[DD-PBE0 on HSE06 geometries] HfZrO₄ (hafnium zirconate) (#7), C_O-La_Hf, polar orthorhombic phase, Hf and Zr in alternate (001) planes, charge 0, spin 1/2, on the O site with 2 Hf and 2 Zr at a mean 2.19 Å, about C1 symmetry, nucleus: Zr with 6 O at 2.05 to 2.18 Å and 1 C at 2.59 Å, 2.59 Å from the atom with the most spin (remark: this charge is never the stable one; the isotropic part lacks core polarization): ⁹¹Zr anisotropic hyperfine coupling constant b (A∥ = a + 2b) = -8.86 MHz
[r2SCAN+rVV10] ferroelectric Pca2_1 ZrO₂(001) film sandwiched between Ti-terminated TiN(111) electrodes under short-circuit conditions, 8 cation planes thick, rock-salt TiN strained to fit the film, abrupt single-domain model, polarization counted from cubic fluorite, with 1/2 O removed and 1/2 N added for each outermost cation at its top interface, polarized toward the top interface, planes counted from the interface that the polarization points away from (remark: not checked against measurements): average cation Bader charge in cation layer 1 = 2.20 e, average cation Bader charge in cation layer 2 = 2.67 e, average cation Bader charge in cation layer 3 = 2.68 e, average cation Bader charge in cation layer 4 = 2.68 e, average cation Bader charge in cation layer 5 = 2.68 e, average cation Bader charge in cation layer 6 = 2.67 e
[optB88-vdW//rev-vdW-DF2] reaction Rh(acac)(cod)* + O* → Rh(cyclo[CCH2CH2CHCHCH2CH2CH])(acac)* + OH* on Rh(211) precovered with 7.9 O per nm², 1.78 nm² cell, acac: acetylacetonate, cod: 1,5-cyclooctadiene (remark: the same calculation in rev-vdW-DF2 missed its lab check on clean surfaces' barriers; the barrier may be too high, as the path starts above the reactants' lowest state; the layer rearranges into a higher form than its reference, and a lower one may exist; the clean surface was searched harder than the layer; it binds differently on the clean surface; the clean surface's cell may differ in width): transition-state destabilisation relative to the clean surface, both energies referenced to the gas (positive = less stable) = 3.35 eV
[DD-PBE0 on HSE06 geometries] beta-Ga2O3 (C2/m), Ti on Ga's site next to Zn on Ga's site, charge +1, spin 1/2, on the Ga site with 4 O at a mean 1.84 Å and the Ga site with 6 O at a mean 2.00 Å, about C1 symmetry, nucleus: O with 3 Ga at 1.87 to 2.01 Å, 2.43 Å from the atom with the most spin: isotropic ¹⁷O hyperfine constant A_iso = -48.1 MHz, A_dip(¹⁷O) (A∥ = A_iso + 2A_dip) = -35.7 MHz, ¹⁷O CQ = 1.62 MHz, spin density integrated over the atom's Voronoi cell = 0.209 electrons
[HSE06] H_i near the SiO₂/GaN(11̄00) interface, 2.9 Å into the amorphous SiO2 from interface 2, bonded to 1 O at charge +1, bonded to 2 Ga at charge -1 (remark: one site in one model; a metastable level; its depth differs with its charge; this method missed its lab check; includes rebonding): optical (vertical) defect level for charge -1 → 0, referenced to the valence band edge of GaN = 0.62 eV, E_relax after vertical transition (-1 → 0) = 1.77 eV, ΔQ (0/-1) = 5.3 amu^½ Å
[r2SCAN+rVV10 on rescaled rev-vdW-DF2 geometries] inward N diffusion at Mo(111), the most weakly bound atom of an adsorbed layer of 5.8 N atoms/nm² (3 per cell), with the others left on the surface, from its most stable site on the surface to that up to 2.15 Å deep (remark: not checked against measurements): ZPE-uncorrected overall barrier = 2.77 eV
[RPBE on rescaled rev-vdW-DF2 geometries] outward diffusion of N at the Si-terminated tetragonal WSi2(112) surface, the most weakly bound atom of an adsorbed layer of 4.8 N atoms/nm² (4 per cell), with the others left on the surface, from its most stable site up to 2.15 Å deep to that on the surface (remark: not checked against measurements; the saddle leads to a state with a displaced host atom): ZPE-uncorrected overall barrier = 0.10 eV
[ωB97X-D3(BJ)] TS for the homogeneous vapor-phase exchange of ligands that converts WOCl₄ and GeH₄ into WH(O)Cl₃ and GeH₃Cl, singlet path: imaginary frequency magnitude = 206 1/cm, additional inter-reactant W–Ge bond distance = 3.20 Å, W–Ge Mayer BO (additional inter-reactant bond) = 0.17, net Hirshfeld charge on the first reactant moiety = -0.13 e
[r2SCAN with HSE06 band edges] Al1 In1 P2 (#115), As_P defect, in the growth that favours it most, with chemical potentials relative to the elements of -0.02 eV for As and 0 eV for P (remark: the defect may not keep this charge in a larger cell; not checked against measurements): charge-state +1 formation energy (EF at the VB maximum) = 0.57 eV
[r2SCAN+rVV10] α-cristobalite SiO2(101) with 4.9 single silanols per nm², band of the O-H stretch of hydrogen-bonded OH bonded to Hf and Si (one mode per cell) at the reacting site before the step O-HfCl3* + H2 → O-HfHCl2* + HCl (earlier: HfCl4 binds at O-H and loses Cl as HCl), 1.6 nm² cell (remark: not checked against measurements): infrared intensity I⊥ (per cell, field perpendicular to the surface plane) = 0.2 km/mol
[LAK on r2SCAN geometries] a-GaZnO (Ga:Zn = 1:2), O atom (neighbours Ga at 1.86 Å (which has 5 O), Zn at 1.97 Å (4 O), Zn at 1.99 Å (4 O), Zn at 2.28 Å (3 O); 2.77 Å from the defect) at interstitial H (charge -1; as H on metal; nearest metals Zn at 1.6 Å, Ga at 2.9 Å, Zn at 3.0 Å, Zn at 3.2 Å and Ga at 3.4 Å) (remark: such values missed their lab check; a learned potential made the glass; usually not the lowest form at this charge): ¹⁷O quadrupole coupling C_Q (eQV_zz/h) = -3.64 MHz, electric field gradient asymmetry parameter = 0.14
[HSE06] α-aluminum(III) oxide (#167), Si_O defect, with the pure elements as reservoirs (remark: not checked against measurements): charge-state +3 formation energy (EF at the VB maximum) = -0.23 eV